Simulation summary

| compound | space group | case | theory | remark | a-axis lattice thermal conductivity of a single 100 nm grain [W m-1 K-1] | b-axis lattice thermal conductivity of a single 100 nm grain [W m-1 K-1] | single-grain lattice thermal conductivity κl (c axis, 100 nm grain) [W m-1 K-1] |
|---|---|---|---|---|---|---|---|
| MnGeO3 | No. 15 | T/K = 600 | r²SCAN+U | - | 2.3 | 1.9 | 2.9 |
| BiNiTaO6 | No. 102 | T/K = 300 | r²SCAN+U | - | 5.7 | 5.7 | 4.3 |
| Ca2ZnMoO6 | No. 14 | T/K = 600 | r2SCAN | - | 1.9 | 1.8 | 2.0 |
| Ba3Sc2F12 | P4/mbm | at 300 K | r2SCAN | - | 1.5 | 1.5 | 1.8 |
| RbNdO2 | No. 166 | T/K = 600 | r2SCAN | - | 2.8 | 2.8 | 1.2 |
| Ni2MnPtO8 | P2/m | at 600 K | r²SCAN+U | metallic, and in good metals electrons carry most of the heat; the lattice part leaves out scattering by electrons, so may be too high | 4.9 | 8.0 | 5.5 |
| Ca3Sn2O7 | No. 36 | T/K = 600 | r2SCAN | - | 2.0 | 2.4 | 2.5 |
| RbMgScCl6 | No. 163 | T/K = 300 | r²SCAN+rVV10 | - | 0.91 | 0.91 | 0.38 |
| GaSiPS | No. 156 | T/K = 300 | r²SCAN+rVV10 | - | 24 | 24 | 1.0 |
| Li16Nb2ON8 | R-3 | at 300 K | r2SCAN | - | 4.2 | 4.2 | 3.9 |
| SrHg2O2Cl2 | No. 14 | T/K = 600 | r2SCAN | - | 0.63 | 0.59 | 0.56 |
| FeSn(PO4)2 | No. 11 | T/K = 600 | r²SCAN+U | - | 2.3 | 2.5 | 2.0 |
| Sc3C4 | No. 128 | T/K = 300 | r2SCAN | metallic, and in good metals electrons carry most of the heat; the lattice part leaves out scattering by electrons, so may be too high | 5.7 | 5.7 | 3.4 |
| Sr2Sn3O8 | No. 186 | T/K = 600 | r2SCAN | - | 2.4 | 2.4 | 1.6 |
| FeRhF6 | No. 148 | T/K = 600 | r²SCAN+U | - | 4.5 | 4.5 | 6.4 |
| PdSO4 | No. 84 | T/K = 300 | r2SCAN | - | 8.6 | 8.6 | 9.5 |
| jeppeite (K2Ti6O13) | - | T/K = 300 | r2SCAN | - | 2.0 | 4.6 | 3.1 |
| LaTaN3 | Cm | at 600 K | r2SCAN | - | 2.3 | 4.2 | 2.1 |
| RhSbS | No. 29 | T/K = 600 | r2SCAN | - | 5.4 | 4.5 | 6.0 |
| Ce3MnGaS7 | P63 | at 300 K | r2SCAN | - | 1.0 | 1.0 | 1.6 |
| Bi2O2(SO4) | No. 15 | T/K = 300 | r2SCAN | - | 0.88 | 1.2 | 1.6 |
| Ba2GeTe2Se2 | No. 11 | T/K = 600 | r²SCAN+rVV10 | - | 0.40 | 0.49 | 0.45 |
| Ba2SrUO6 | No. 14 | T/K = 300 | r2SCAN | - | 1.4 | 1.3 | 1.4 |
| SrBi2SnS6 | No. 146 | T/K = 300 | r²SCAN+rVV10 | - | 1.0 | 1.0 | 1.2 |
| Sr4BiAsO | No. 107 | T/K = 600 | r²SCAN+rVV10 | - | 0.90 | 0.90 | 0.64 |
| Ca3InP3 | Pnma | at 600 K | r2SCAN | - | 0.81 | 1.4 | 0.90 |
| NaSi | No. 15 | T/K = 300 | r2SCAN | - | 0.68 | 0.55 | 0.68 |
| Sm2O3 | No. 164 | T/K = 600 | r2SCAN | - | 2.5 | 2.5 | 2.2 |
| Sr2DyNbO6 | No. 14 | T/K = 300 | r2SCAN | - | 2.2 | 2.2 | 2.1 |
| Nd2S3 | No. 62 | T/K = 300 | r2SCAN | - | 1.7 | 2.9 | 1.4 |
| Ac2(CN2)S2 | C2/m | at 600 K | r2SCAN | - | 2.6 | 2.2 | 2.2 |
| Sr2ScF7 | No. 14 | T/K = 300 | r2SCAN | - | 1.5 | 1.5 | 1.6 |